Calculated properties

Q: What does r2SCAN+rVV10 give for a surface O atom (bonded to Ga and 2 In; 2.9 Å below the adsorbate-free surface's top heavy atom) beside reacted (3-dimethylaminopropyl)dimethylindium (split into C6H15InN (on O) and CH3 (on In)) on clean amorphous InGaZnO4 surface (θ = 0.86 nm⁻²) (remark: one small patch, and a learned potential made the glass; other products may be lower)?
A: The d_O-Ga is 1.85 Å, the min. O-In bond distance is 2.08 Å and the largest bond length d(O–In) is 2.38 Å.